crystal & case & method & remark & thermochemical reaction threshold ΔE(0 K) [eV] \\
\hline
gas-phase electron–MoO$_2$H collision process yielding the Mo(O)H⁺ fragment ion, a neutral O atom and 2 free electrons & - & PBE0-D3(BJ)//ωB97X-D3(BJ) & not checked against measurements & 14.20 \\
the gas-phase ion-pair formation e⁻ + B(CF3)2 → B(CF3)⁻ + CF3⁺ + e⁻ & - & B2GP-PLYP-D3(BJ)//ωB97X-D3(BJ) & not checked against measurements & 11.34 \\
H-loss channel forming Mn(CO)3⁻ in DEA to gaseous MnH(CO)3 & - & PBE0-D3(BJ)//ωB97X-D3(BJ) & not checked against measurements; a ground state's spin is unsure & 1.04 \\
gas-phase ion-pair formation e⁻ + GaCp → Ga⁺ + Cp⁻ + e⁻ & - & r²SCAN-D4//ωB97X-D3(BJ) & not checked against measurements & 8.06 \\
gas-phase electron–SbO(OH) collision process yielding the Sb(OH)⁺ fragment ion, a neutral O atom and 2 free electrons & - & CCSD(T)//ωB97X-D3(BJ) & not checked against measurements & 12.84 \\
gas-phase dissociative ionization e⁻ + Hf(OEt)2 → Hf(OEt) + OEt⁺ (rearranged) + 2 e⁻ & - & B2GP-PLYP-D3(BJ)//ωB97X-D3(BJ) & not checked against measurements & 11.58 \\
gas-phase dissociative ionization e⁻ + Hacac → CH3CCHC(O)CH3 + OH⁺ + 2 e⁻ & parent molecule: acetylacetone (enol) & r²SCAN-D4//ωB97X-D3(BJ) & - & 18.01 \\
gas-phase dissociative ionization e⁻ + Sn(OMe)4 → Sn(OMe)3⁺ + OCH3 + 2 e⁻ & - & r²SCAN-D4//ωB97X-D3(BJ) & not checked against measurements & 10.42 \\
dissociative attachment of a free electron to TaO$_2$(OH) (gas phase, products TaO(OH)⁻ and O) & - & B2GP-PLYP-D3(BJ)//ωB97X-D3(BJ) & not checked against measurements & 5.61 \\
electron attachment to an isolated InCl$_2$(NH$_2$) molecule with dissociation into neutral InCl$_2$ and the NH$_2$⁻ anion & - & B2GP-PLYP-D3(BJ)//ωB97X-D3(BJ) & not checked against measurements & 2.23 \\
gas-phase dissociative electron attachment e⁻ + RhMeF → RhF + CH3⁻ & - & PBE0-D3(BJ)//ωB97X-D3(BJ) & not checked against measurements & 2.28 \\
process e⁻ + Li(O$_2$CH) → Li⁻ + O$_2$CH (DEA, gas phase) & - & ωB97M-V//ωB97X-D3(BJ) & not checked against measurements & 4.92 \\
gas-phase electron-impact dissociative ionization Hf(SH)$_4$ + e⁻ → SH⁺ + Hf(SH)$_3$ + 2e⁻ & - & ωB97M-V//ωB97X-D3(BJ) & not checked against measurements & 14.51 \\
gas-phase dissociative electron attachment e⁻ + SiHMeCl2 → SiHMeCl⁻ + Cl & - & PBE0-D3(BJ)//ωB97X-D3(BJ) & not checked against measurements & 3.23 \\
the gas-phase dissociative ionization e⁻ + SiMe3(iPr) → SiMe3⁺ + iPr + 2 e⁻ & - & B2GP-PLYP-D3(BJ)//ωB97X-D3(BJ) & not checked against measurements & 9.70 \\
electron-induced loss of a singly charged chlorine cation from gas-phase WCl$_4$(OH) leaving neutral WCl$_3$(OH) and 2 free electrons & - & r²SCAN-D4//ωB97X-D3(BJ) & not checked against measurements & 16.42 \\
the gas-phase dissociative electron attachment e⁻ + RuH2Cl2 → RuH2Cl⁻ + Cl & - & B2GP-PLYP-D3(BJ)//ωB97X-D3(BJ) & not checked against measurements & 1.43 \\
electron attachment to an isolated C$_2$F$_5$Cl molecule with dissociation into neutral CF$_2$Cl and the CF$_3$⁻ anion & parent molecule: chloropentafluoroethane & B2GP-PLYP-D3(BJ)//ωB97X-D3(BJ) & not checked against measurements & 2.16 \\
the gas-phase dissociative electron attachment e⁻ + C2H5Br → CH2Br + CH3⁻ & parent molecule: bromoethane & ωB97M-V//ωB97X-D3(BJ) & not checked against measurements & 3.78 \\
gas-phase dissociative electron attachment e⁻ + PH(tBu) → P(tBu) + H⁻ & - & B2GP-PLYP-D3(BJ)//ωB97X-D3(BJ) & not checked against measurements & 2.64 \\
gas-phase dissociative electron attachment e⁻ + BH(NEtMe) → BH + NEtMe⁻ & - & r²SCAN-D4//ωB97X-D3(BJ) & not checked against measurements & 4.41 \\
gas-phase dissociative electron attachment e⁻ + SiH2(OtBu) → SiH2⁻ + OtBu & - & ωB97M-V//ωB97X-D3(BJ) & not checked against measurements & 2.66 \\
gas-phase dissociative electron attachment e⁻ + V(O)Me2 → V(O)Me + CH3⁻ & - & r²SCAN-D4//ωB97X-D3(BJ) & not checked against measurements & 2.71 \\
dipolar dissociation (DD) channel e⁻ + C$_2$F$_5$CN → F⁻ + [CF$_3$CFCN]⁺ + e⁻ (gas phase) & parent molecule: pentafluoropropionitrile & CCSD(T)//ωB97X-D3(BJ) & not checked against measurements & 11.48 \\
the gas-phase dissociative electron attachment e⁻ + TeCl(NEtMe) → TeCl⁻ + NEtMe & - & CCSD(T)//ωB97X-D3(BJ) & not checked against measurements & -0.30 \\
gas-phase dissociative attachment (e + Co(CO)$_2$(NO)(NH$_3$) → NO + Co(CO)$_2$(NH$_3$)⁻) & - & ωB97M-V//ωB97X-D3(BJ) & not checked against measurements; the double hybrid and the other functionals disagree; spin-contaminated & 1.62 \\
the gas-phase dissociative ionization e⁻ + SnMe3(OSiMe3) → SnMe2(OSiMe3) + CH3⁺ + 2 e⁻ & - & ωB97M-V//ωB97X-D3(BJ) & not checked against measurements & 12.71 \\
gas-phase ion-pair formation e⁻ + BH(NHMe)2 → BH(NHMe)⁻ + NHMe⁺ (rearranged) + e⁻ & - & PBE0-D3(BJ)//ωB97X-D3(BJ) & not checked against measurements & 11.34 \\
gas-phase dissociative electron attachment e⁻ + SiCpMe3 → SiCpMe2 + CH3⁻ & - & PBE0-D3(BJ)//ωB97X-D3(BJ) & not checked against measurements & 3.85 \\
the gas-phase dissociative electron attachment e⁻ + Al(NCO)3 → Al(NCO)2⁻ + NCO & - & PBE0-D3(BJ)//ωB97X-D3(BJ) & not checked against measurements & 2.91 \\
dipolar dissociation (DD) channel e⁻ + GeF(NH$_2$) → [NH$_2$]⁻ + [GeF]⁺ + e⁻ (gas phase) & - & ωB97M-V//ωB97X-D3(BJ) & not checked against measurements & 10.62 \\
the gas-phase ion-pair formation e⁻ + SnH2(NCMe) → SnH2⁻ + MeCN⁺ + e⁻ & NCMe: acetonitrile & r²SCAN-D4//ωB97X-D3(BJ) & not checked against measurements & 11.01 \\